Computed values

At the PET-OMat-S (machine-learned potential) level, ScTaGa2 [Pmn21] shows a Debye temperature from elastic constants of 334.0 K.